Formula  Space group  System  Theory  Remark  Result  experimental value
ZnInGaO4  R3m, #160  Be-on-Ga substitution (BeGa)  HSE  the host's gap may be too narrow; not checked against measurements  (0/-1) CTL above the VBM 1.30 eV; (0/-1) CTL below the CBM 1.74 eV  -
monoclinic HfO2  P21/c  Mn on Hf's site, net spin 4 μB at charge -1 and 5 μB at charge -2  DD-r2SCAN  -  (-1/-2) CTL above the VBM 3.15 eV; (-1/-2) CTL below the CBM 3.43 eV  -
diamond cubic Si  Fd-3m, #227  substitutional Rh (RhSi), total spin moment of 0 μB in the +1 charge state and 1 μB in the 0 charge state  HSE  -  (+1/0) CTL above the VBM 0.57 eV; (+1/0) CTL below the CBM 0.57 eV  Si (Fd-3m): defect level below the conduction band 0.54 eV (for Rh, donor, substitutional, hydrogenated sample)
hexagonal BN  -  interstitial Ru (Ru_i)  G0W0 from r2SCAN + r2SCAN+rVV10 relaxation energies  a lower state may be missing; less sure for a partly filled d or f shell; the host's gap may be too narrow; not converged with the cell's size; not checked against measurements  (-1/-2) CTL above the VBM 5.45 eV  -
t-ZrO2  -  Ce-on-Zr substitution (CeZr)  G0W0 from r2SCAN + r2SCAN relaxation energies  less sure for a partly filled d or f shell; the host's gap may be too narrow; not converged with the cell's size; not checked against measurements  (0/-1) CTL above the VBM 3.69 eV  -
zincblende ZnSe  -  interstitial Li (Li_i)  HSE06 + a hydrogenic model with r2SCAN's band mass  a lower state may be missing; the host's gap may be too narrow; this method missed its lab check  (+1/0) CTL above the VBM 2.40 eV; (+1/0) CTL below the CBM 0.02 eV  ZnSe (F-43m): defect level below the conduction band 26 meV (for Li, donor, interstitial), defect level below the conduction band 21 meV (for Li, donor, interstitial Li)
substitutional Cl at the S site in a freestanding 2H-MoS2 monolayer under a tensile biaxial strain of 2%  -  -  dielectric-dependent range-separated hybrid r2SCAN  such values missed their lab check  (+1/0) CTL above the VBM 1.37 eV; (+1/0) CTL below the CBM 0.87 eV; charge-state transition energy E(+1/0) on the absolute vacuum scale -5.14 eV  -
β-SiC  -  Sr-on-C substitution (SrC)  DD-RSH-CAM  a charge may not be stable  (+4/+3) CTL above the VBM 0.97 eV; (+4/+3) CTL below the CBM 1.47 eV  -
hexagonal GaN  -  F–F defect pair (F_i–F_i), global-minimum configuration found for each charge state  r²SCAN  not checked against measurements  (-1/-2) CTL above the VBM 1.61 eV; dε(-1/-2)/dP, referenced to the VBM 8 meV/GPa; pressure coefficient of E_C − ε(-1/-2) 28 meV/GPa  -
α-quartz SiO2  P3221, #154  H–Ga defect pair (H_i–Ga_Si), total magnetization (μB): 1 for q = -1, 0 for q = -2, metastable minimum for q = -2  r²SCAN  it has rearranged away from the named sites; one charge is never the lowest (negative U); the pair isn't bound at some charges; this method missed its lab check  (-1/-2) CTL above the VBM 5.76 eV; (-1/-2) CTL below the CBM 0.85 eV  -
wurtzite AlN  -  K-on-Al substitution (KAl), global-minimum configuration found for each charge state  HSE  the spin is unsure; not checked against measurements  (0/-1) CTL above the VBM 1.68 eV; dε(0/-1)/dP, referenced to the VBM 3 meV/GPa; pressure coefficient of E_C − ε(0/-1) 41 meV/GPa  -
YAG (Y3Al5O12)  Ia-3d, #230  Si-on-Y substitution (SiY)  r2SCAN with HSE06 band edges  a charge may not be stable; the host's gap may be too narrow; this method missed its lab check  (+1/0) CTL above the VBM 4.56 eV; (+1/0) CTL below the CBM 1.70 eV; (0/-1) CTL above the VBM 4.74 eV; (0/-1) CTL below the CBM 1.51 eV  -
one N atom replacing one O atom in amorphous In-Ga oxide (In:Ga atomic ratio 1:5)  -  on a fourfold-coordinated O site with Ga (1.91, 2.06, 2.07 Å) and In (2.33 Å) neighbors in the pristine host  HSE  a learned potential made the glass; not checked against measurements, and a related check on crystals missed; one site in one model  (+1/-1) CTL above the VBM 1.55 eV  -
zinc-blende InP  F-43m  Re on In's site  DD-RSH-CAM  spin-orbit coupling matters here, and is left out; less sure for a partly filled d or f shell  (+1/0) CTL above the VBM 0.56 eV; (+1/0) CTL below the CBM 0.89 eV  -
P on S's site in free-standing monolayer 1T-HfS2  -  -  HSE  a charge is only barely stable; such values missed their lab check  (+2/+1) CTL above the VBM 0.04 eV; (+2/+1) CTL below the CBM 2.14 eV; charge-state transition energy E(+2/+1) on the absolute vacuum scale -7.01 eV  -
rhombohedral AlF3  -  interstitial Cu (Cu_i)  DD-RSH-CAM  a lower state may be missing; less sure for a partly filled d or f shell; the host's gap may be too wide; this method missed its lab check  (+2/+1) CTL above the VBM 7.09 eV; (+2/+1) CTL below the CBM 8.43 eV; (+1/0) CTL above the VBM 12.83 eV; (+1/0) CTL below the CBM 2.68 eV; (0/-1) CTL above the VBM 13.33 eV; (0/-1) CTL below the CBM 2.19 eV  -